First-principles data

- trigonal InNi6W (space group No. 164): r2SCAN bulk modulus 211 GPa
- triclinic KHC2O (space group No. 1): r2SCAN+rVV10 bulk modulus 41 GPa
- trigonal AsBiHg (space group No. 156): r2SCAN+rVV10 bulk modulus 29 GPa
- monoclinic AgHInO4Sc (space group No. 11): r2SCAN bulk modulus 110 GPa